DFT results

[r2SCAN meta-GGA] Co4NiPt(001) slab (C2): surface energy = 1.61 J/m²
[r2SCAN meta-GGA] KCaBiF6(130) slab (Cmcm): surface energy = 0.38 J/m²
[r2SCAN meta-GGA] Co2Ga2GeSb(0001) slab (R3m), spin polarisation off: surface energy = 0.66 J/m²
[r2SCAN+rVV10] ZnSnP2(2-1-11) slab (P31m) (remark: may be polar): surface energy = 0.98 J/m²
[r2SCAN meta-GGA] Co20B7(001) slab (I4): surface energy = 2.40 J/m²
[r2SCAN+rVV10] B2SO6(101) slab (P21/c): surface energy = 0.28 J/m²
[r2SCAN meta-GGA] LiHg2InS4(103) slab (I-4): surface energy = 0.43 J/m²
[r2SCAN+rVV10] Se8S(201) slab (C2): surface energy = 0.22 J/m²
[r2SCAN meta-GGA] BeGe20Si10N40(010) slab (Pm): surface energy = 2.01 J/m²
[r2SCAN meta-GGA] cubic Laves phase NaAu2(100) slab: surface energy = 0.76 J/m²
[r2SCAN meta-GGA] Ba7Ge2S6(010) slab (Imm2): surface energy = 0.41 J/m²
[r2SCAN+rVV10] RbScTeSe(10-11) slab (R3m): surface energy = 0.48 J/m²
[r2SCAN meta-GGA] Ni3Ga2Ge(0001) slab (P6/mmm), another termination, nonmagnetic calculation: surface energy = 1.42 J/m²
[r2SCAN meta-GGA] AlSbO4(310) slab (I41md) (remark: may be polar): surface energy = 1.68 J/m²
[r2SCAN+rVV10] KW4N5 (P4/mmm), (001) surface: surface energy = 0.77 J/m²
[r2SCAN meta-GGA] HfMoSi (Pnma), (001) surface: surface energy = 2.59 J/m²
[r2SCAN meta-GGA] L21 Cu2HfAl(111) slab: surface energy = 2.03 J/m²
[r2SCAN meta-GGA] OsGe (P213), (211) surface (remark: may be polar): surface energy = 1.84 J/m²
[r2SCAN+rVV10] BaLa3Ga4(001) slab (P21/m): surface energy = 0.45 J/m²
[r2SCAN meta-GGA] TlAg12Ga5B6O24(010) slab (C2): surface energy = 1.12 J/m²
[r2SCAN+rVV10] Cu2SiSe3 (Cc), (13-3) surface (remark: may be polar): surface energy = 0.52 J/m²
[DFT (PBEsol)] YNi2Zn3(21-31) slab (P6/mmm), spin polarisation off: surface energy = 1.65 J/m²
[r2SCAN meta-GGA] La5NiBi2(001) slab (Pnma): surface energy = 0.70 J/m²
[r2SCAN+rVV10] Sr2CoSb2(110) slab (I-42d): surface energy = 0.79 J/m²
[r2SCAN meta-GGA] CdAl4As4S(11-20) slab (R3m): surface energy = 0.76 J/m²
[r2SCAN meta-GGA] CdZn2F6(100) slab (P42/mnm): surface energy = 0.60 J/m²
[r2SCAN meta-GGA] LiAlTe2(101) slab (I-42d): surface energy = 0.40 J/m²
[r2SCAN meta-GGA] NbW2B (Cmcm), (041) surface: surface energy = 3.85 J/m²
[r2SCAN meta-GGA] Ti2Ta2O9 (C2/c), (100) surface: surface energy = 1.13 J/m²
[r2SCAN+rVV10] TeO2(001) slab (P212121): surface energy = 0.59 J/m²
[r2SCAN meta-GGA] Ti9Ta7N24(40-41) slab (R-3): surface energy = 1.23 J/m²
[r2SCAN meta-GGA] Mg2Cu3Si-type Mn2Co3Ge(11-23) slab: surface energy = 2.01 J/m²